Calculated properties

| compound | symmetry | case | experimental value | theory | result |
|---|---|---|---|---|---|
| InNi3Sn2 | Cmcm | - | - | TM | DOS near EF (about ±0.4 eV) 0.513 states/eV per atom |
| FNPd | P-1 | Cl replacing F, 1 in every 12 substituted | - | PBEsol | DOS near EF (about ±0.4 eV) 0.301 states/eV per atom |
| MnCo2Ge | Fm-3m | - | ordered moment 3.6 μB (L21, for Mn) | HSE06 | DOS near EF (about ±0.4 eV) 0.384 states/eV per atom; spin polarisation near the Fermi level -12.66 %; largest on-site spin moment 3.578 Bohr magnetons |
| Pd2TiZn3 | P4mm | neutral missing Ti atom, cell size N_atoms = 24 | - | HSE06 | DOS near EF (about ±0.4 eV) 0.349 states/eV per atom; spin polarisation near the Fermi level 2.81 %; total spin moment per cell 1.268 Bohr magnetons; largest on-site spin moment 0.835 Bohr magnetons |
| Au5Ba2Pt5 | Pmmm | Hg replacing Au (next to 2 Au and 4 Pt), 20% Hg doping | - | r²SCAN+SOC | DOS near EF (about ±0.4 eV) 0.412 states/eV per atom |
| HfS2Se2Ta | P3m1 | neutral antisite S on the Se sublattice (next to 3 Hf), cell size N_atoms = 24 | - | HSE06+D3(BJ) | DOS near EF (about ±0.4 eV) 0.289 states/eV per atom |
| CGaNb2 MAX phase | - | Fe replacing Ga, 12.5% Fe doping | - | r2SCAN | DOS near EF (about ±0.4 eV) 0.379 states/eV per atom; spin polarisation near the Fermi level 1.75 %; largest on-site spin moment 2.969 Bohr magnetons |
| C4Ta3Zr | I4/mmm | neutral missing C atom (next to 5 Ta and 1 Zr), cell size N_atoms = 40 | - | r2SCAN | DOS near EF (about ±0.4 eV) 0.289 states/eV per atom |